At the ωB97X-D3(BJ) level, gaseous SnMeI3⁻ (doublet, anion of: triiodo(methyl)tin) shows a d(Sn–C) of 2.153 angstrom, a central atom–ligand distance d(Sn–I) of 2.822 angstrom, a C–Sn–I angle of 96 °, a min ∠I-Sn-I of 118 ° and a largest ∠I–Sn–I of 120 °. According to ωB97X-D3(BJ), gaseous SnEt2⁻ (doublet, anion of: diethyltin) has a central atom–ligand distance d(Sn–C) of 2.243 angstrom and a C–Sn–C angle of 93 °. According to ωB97X-D3(BJ), gaseous SnMe4 (name: tetramethyltin) has a central atom–ligand distance d(Sn–C) of 2.137 angstrom, a min ∠C-Sn-C of 109 ° and a largest ∠C–Sn–C of 110 °. At the ωB97X-D3(BJ) level, gaseous SnMeF2⁻ (singlet, anion of: difluoro(methyl)tin) shows a d(Sn–C) of 2.208 angstrom, a central atom–ligand distance d(Sn–F) of 2.022 angstrom, a C–Sn–F angle of 92 ° and a F–Sn–F angle of 96 °. At the ωB97X-D3(BJ) level, gaseous SnMe3Et (name: ethyltrimethyltin) shows a central atom–ligand distance d(Sn–C) of 2.141 angstrom, a min ∠C-Sn-C of 109 ° and a largest ∠C–Sn–C of 110 °.